DFT results

Q: What does DFT (r2SCAN) give for RuCuGa2 (P4/mmm)?
A: The density of electronic states g(E) within roughly 0.2 eV on either side of the Fermi level is 0.283 states/eV per atom and the mean Fermi speed is 6.830 10⁵ m/s.

Task: estimate the DFT (PBEsol) result for Ti4GaC2S (P-6m2).
Answer: density of electronic states g(E) within roughly 0.2 eV on either side of the Fermi level 0.287 states/eV per atom, Voigt–Reuss–Hill shear modulus 130.8 GPa, Hill-averaged Young's modulus 311.1 GPa, elastic modulus C11 342.7 GPa, elastic modulus C12 76.95 GPa and elastic modulus C13 87.20 GPa

Task: estimate the hybrid DFT (HSE06) result for Ti4Ir2Co (R-3m).
Answer: density of electronic states g(E) within roughly 0.2 eV on either side of the Fermi level 0.457 states/eV per atom, DOS spin polarization near E_F 34.05 % and largest single-site spin moment (m_max) 1.828 Bohr magnetons

Q: What does DFT (r2SCAN) give for half-Heusler YbPdBi(110) surface (thickness t = 7.0 Å) (remark: doubtful)?
A: The density of electronic states g(E) within roughly 0.2 eV on either side of the Fermi level is 4.846 states/eV per atom.

Q: What does GW (G0W0 from r²SCAN) give for SrS3(100) surface (P-42_1m) (thickness t = 16.6 Å)?
A: The theoretical E_g^dir is 3.216 eV.

Q: What does DFT (PBEsol) give for lead at the sodium position in K2NaInBr4 (P2/m) (1-in-4 replacement)?
A: The theoretical largest energy gap near the Fermi level is 1.974 eV and the theoretical E_gap (HOMO-LUMO) is 0.301 eV.

Task: estimate the PET-OMAD-S (machine-learned potential) result for ScRh2Si2 (I4/mmm).
Answer: average volume per atom 15.1 Å3/atom

Q: What does DFT (r2SCAN) give for a neutral vacant phosphorus site in Al5PSb4 (I-4) (40-atom supercell)?
A: The average outward displacement of the defect's nearest neighbors is -0.266 Å.

Q: What does r²SCAN+D3(BJ) give for cadmium at the niobium position in double perovskite Sr2AlNbO6 (1-in-4 replacement)?
A: The substitution energy is 12.62 eV.

Task: estimate the DFT (PBEsol) result for Nb substituting for V in Ti3VC2P2 (P3m1) (1 in 4).
Answer: substitution energy -0.09 eV

Q: What does hybrid DFT (HSE06) give for bismuth at the germanium position in Na2GeHfSe4 (P2/m) (1-in-4 replacement)?
A: The theoretical largest energy gap near the Fermi level is 1.043 eV and the theoretical E_gap (HOMO-LUMO) is 0.000 eV.

Task: estimate the HSEsol result for Ba2MgBi2 (Cmc21).
Answer: theoretical E_g^dir 0.869 eV

Task: estimate the vdW-DF3-opt2 result for Zr2TiMoC4 (P-1).
Answer: density of electronic states g(E) within roughly 0.4 eV on either side of the Fermi level 0.345 states/eV per atom

Q: What does DFT (r2SCAN) give for TiHfNbC3(110) surface (I4mm) (thickness t = 6.7 Å)?
A: The mean distance to the closest neighbouring atom is 2.165 Å, the film thickness (nucleus to nucleus) is 4.629 Å and the shortest nearest-neighbor distance is 2.088 Å.

Q: What does SCAN give for SnGe11 (Pm)?
A: The density of electronic states g(E) within roughly 0.4 eV on either side of the Fermi level is 0.052 states/eV per atom.

Q: What does DFT (r2SCAN) give for cadmium at the magnesium position (10-fold site) in Mg5YPt (Cmcm) (1-in-30 replacement)?
A: The cell parameter a is 4.279 Å, the unit-cell edge length b is 10.08 Å, the cell parameter along the c axis is 14.25 Å, the mean distance between the dopant and its 10 nearest neighbours is 3.119 Å and the relative variation of the volume per atom is -0.309 %.

Task: estimate the DFT (r2SCAN) result for TiPSe(100) surface (Immm) (thickness t = 10.0 Å).
Answer: surface formation energy 1.14 J m-2

Q: What does DFT (r2SCAN) give for gold at the silver position in Zr4Ag (I4/mmm) (1-in-5 replacement)?
A: The cell parameter a is 3.214 Å, the cell parameter along the c axis is 21.22 Å, the mean distance between the dopant and its 12 nearest neighbours is 3.081 Å and the relative variation of the volume per atom is -0.128 %.

Q: What does DFT (PBEsol) give for a neutral In-on-Al antisite (site 4 of 9) in InAl9Sb10 (P1) (40-atom cell)?
A: The theoretical largest energy gap near the Fermi level is 1.038 eV and the theoretical E_gap (HOMO-LUMO) is 1.038 eV.

Task: estimate the r²SCAN+D4 result for a neutral interstitial hydrogen atom in FrTl2F7 (Cmmm) (30-atom supercell).
Answer: net spin magnetic moment per cell 1 Bohr magnetons and largest single-site spin moment (m_max) 0.796 Bohr magnetons

Q: What does DFT (r2SCAN) give for the (101) surface of Y3Ru2Zn (P4/mmm) (12.9 Å film)?
A: The density of electronic states g(E) within roughly 0.2 eV on either side of the Fermi level is 0.592 states/eV per atom.

Task: estimate the rVV10 result for InGa2Te3 (Cm) (remark: doubtful: the gap is so narrow that the bands may be inverted).
Answer: electron band mass 0.09 m_e

Task: estimate the optB88-vdW result for ScGaAl2N4 (Pm).
Answer: average volume per atom 11.8 Å3/atom

Task: estimate the r²SCAN+rVV10 result for monoclinic FeAsO4 (P21/c) (remark: not the ground state).
Answer: magnetic moment per atom 0.83 μ_B/atom

Q: What does DFT (r2SCAN) give for a neutral vacant gold site (next to 4 In and 4 Sn) in Au3In4Sn2 (I-4m2) (45-atom supercell)?
A: The average outward displacement of the defect's nearest neighbors is -0.165 Å and the max. displacement of host atoms is 0.184 Å.

Q: What does hybrid DFT (HSE06) give for paolovite (Pd2Sn)?
A: The density of electronic states g(E) within roughly 0.4 eV on either side of the Fermi level is 0.273 states/eV per atom.

Q: What does hybrid DFT (HSE06) give for OsSbTe (P21/c) (remark: doubtful: it includes the strain energy of another functional's geometry)?
A: The enthalpy of formation is -0.26 eV per atom.

Task: estimate the HSEsol result for a sheet of GeSbSe (C2/m) (1 layer).
Answer: theoretical bandgap 0.90 eV

Q: What does hybrid DFT (HSE06) give for CsBr2(110) surface (I4/mmm) (thickness t = 3.4 Å)?
A: The surface formation energy is 0.08 J m-2.

Q: What does hybrid DFT (HSE06) give for BaPdAg2(10-10) surface (R-3m) (thickness t = 8.0 Å)?
A: The theoretical bandgap is 0.00 eV.

Q: What does DFT (PBEsol) give for Ti6N5(110) surface (C2/m) (thickness t = 4.3 Å)?
A: The theoretical bandgap is 0.00 eV.

Task: estimate the DFT (r2SCAN) result for N substituting for As in Al3PAsSb (C222) (12.5% N).
Answer: theoretical largest energy gap near the Fermi level 1.186 eV and theoretical E_gap (HOMO-LUMO) 1.186 eV